Computed values

Crystal	System	Theory	Remark	Result
gaseous OSiMe3	name: trimethylsiloxyl radical	ωB97M-V//ωB97X-D3(BJ)	not checked against measurements	first vertical ionization energy 10.15 eV; AIE (cation rearranges) 5.95 eV; EA_v 2.32 eV; VDE of the anion 3.36 eV
gaseous SiMeBr2	name: dibromo(methyl)silicon	B2GP-PLYP-D3(BJ)//ωB97X-D3(BJ)	not checked against measurements	first vertical ionization energy 8.20 eV; adiabatic ionization energy (AIE) 7.11 eV; EA_v 1.42 eV; adiabatic electron affinity (AEA) 2.33 eV; VDE of the anion 3.06 eV
gaseous AsH2Cl	name: chloroarsine	r²SCAN-D4//ωB97X-D3(BJ)	this method's mean absolute error is over its lab check's limit	first vertical ionization energy 10.13 eV
gaseous MeCpH	name: 1-methylcyclopentadiene	r²SCAN-D4//ωB97X-D3(BJ)	this method's mean absolute error is over its lab check's limit	first vertical ionization energy 7.91 eV
gaseous IrF2(OH)	name: difluoro(hydroxo)iridium	B2GP-PLYP-D3(BJ)//ωB97X-D3(BJ)	not checked against measurements	first vertical ionization energy 10.44 eV; adiabatic ionization energy (AIE) 9.71 eV; EA_v 2.14 eV; adiabatic electron affinity (AEA) 2.58 eV; VDE of the anion 3.01 eV
gaseous SnFBr3	name: tribromofluorotin	r²SCAN-D4//ωB97X-D3(BJ)	not checked against measurements	first vertical ionization energy 10.54 eV; adiabatic ionization energy (AIE) 10.43 eV; EA_v 1.59 eV; adiabatic electron affinity (AEA) 2.77 eV; VDE of the anion 3.49 eV
gaseous Fe(acac)2	name: bis(acetylacetonato)iron	ωB97M-V//ωB97X-D3(BJ)	not checked against measurements	first vertical ionization energy 7.27 eV; adiabatic ionization energy (AIE) 6.85 eV
gaseous Ga(NH2)3	name: triamidogallium	B2GP-PLYP-D3(BJ)//ωB97X-D3(BJ)	-	first vertical ionization energy 9.14 eV
gaseous CH2NHMe	name: methylaminomethyl radical	PBE0-D3(BJ)//ωB97X-D3(BJ)	not checked against measurements	first vertical ionization energy 6.71 eV
gaseous RhOI2	name: diiodooxorhodium	r²SCAN-D4//ωB97X-D3(BJ)	not checked against measurements	first vertical ionization energy 8.82 eV; AIE (cation rearranges) 9.81 eV; adiabatic electron affinity (AEA) 3.21 eV
gaseous Ru(CO)3(NH3)	name: amminetricarbonylruthenium	r²SCAN-D4//ωB97X-D3(BJ)	not checked against measurements	first vertical ionization energy 7.62 eV; adiabatic ionization energy (AIE) 6.97 eV; EA_v 0.51 eV; adiabatic electron affinity (AEA) 0.82 eV; VDE of the anion 1.34 eV
gaseous VCl	name: vanadium monochloride	r²SCAN-D4//ωB97X-D3(BJ)	not checked against measurements; not a one-electron transition, so may not be a spectrum's first strong band	first vertical ionization energy 7.66 eV
gaseous PbCl3	name: lead trichloride	r²SCAN-D4//ωB97X-D3(BJ)	not checked against measurements	first vertical ionization energy 10.01 eV; adiabatic ionization energy (AIE) 9.39 eV; EA_v 4.02 eV; adiabatic electron affinity (AEA) 4.64 eV; VDE of the anion 4.84 eV
gaseous HfCp2Br2	name: dibromobis(cyclopentadienyl)hafnium	ωB97M-V//ωB97X-D3(BJ)	not checked against measurements	first vertical ionization energy 8.63 eV; adiabatic ionization energy (AIE) 8.39 eV; EA_v 0.41 eV; adiabatic electron affinity (AEA) 0.83 eV; VDE of the anion 1.08 eV
gaseous SnF(OH)3	name: fluorotrihydroxotin	PBE0-D3(BJ)//ωB97X-D3(BJ)	not checked against measurements	first vertical ionization energy 11.62 eV; adiabatic ionization energy (AIE) 10.86 eV; EA_v 0.56 eV; adiabatic electron affinity (AEA) 1.39 eV; VDE of the anion 3.05 eV
gaseous Si(NMe2)3(OEt)	name: tris(dimethylamino)(ethoxy)silane	ωB97M-V//ωB97X-D3(BJ)	not checked against measurements	first vertical ionization energy 7.87 eV; adiabatic ionization energy (AIE) 7.26 eV